{"compound": "InGaZnO4 (R3m) with S on 2.78% of the O sites (1.4×10²¹ cm⁻³)", "system": "crystal with Ga and Zn in separate layers, periodic array of neutral dopants, site beside 1 Ga and 3 Zn, at the undoped r2SCAN lattice, a competing form, moved to the site beside 1 Zn and 3 In, site symmetry m", "method": "r2SCAN", "remark": "not checked against measurements", "energy relative to the preferred form with site symmetry m [eV]": 0.23, "mean nearest-neighbour distance of sulfur [angstrom]": 2.372, "shortest S nearest-neighbor distance [angstrom]": 2.167, "max. S NN distance [angstrom]": 2.441, "off-centre displacement of sulfur [angstrom]": 0.22}
{"compound": "heavily lead-doped β-Ga₂O₃ (C2/m) with dopants occupying 8.33% of the gallium sites (3.2×10²¹ atoms/cm³)", "system": "periodic array of neutral dopants, site beside 6 O, at the undoped r2SCAN lattice, a competing form, moved to the site beside 4 O, site symmetry m", "method": "r2SCAN", "remark": "not checked against measurements", "energy relative to the preferred form with site symmetry m [eV]": 0.47, "mean nearest-neighbour distance of lead [angstrom]": 2.087, "shortest Pb nearest-neighbor distance [angstrom]": 2.065, "max. Pb NN distance [angstrom]": 2.096, "off-centre displacement of lead [angstrom]": 0.03}
{"compound": "SnO₂ (tetragonal, P42/mnm) with 3.12% Se occupancy of the O site (1.7×10²¹ cm⁻³)", "system": "periodic array of neutral dopants, at the undoped r2SCAN lattice, a competing form, site symmetry mm2", "method": "r2SCAN", "remark": "not checked against measurements", "energy relative to the preferred form with site symmetry m [eV]": 0.25, "mean nearest-neighbour distance of selenium [angstrom]": 2.365, "shortest Se nearest-neighbor distance [angstrom]": 2.347, "max. Se NN distance [angstrom]": 2.374, "off-centre displacement of selenium [angstrom]": 0.09}